Computed values

When TiTa2W3 [Cmm2] is calculated with r2SCAN meta-GGA, the enthalpy of formation is 0.0 eV atom⁻¹.

We ran r2SCAN meta-GGA on Sn2Ge4SiC [Fmm2] (remark: without LO-TO splitting) and found that its highest-frequency Γ mode without LO–TO splitting is 551 cm-1.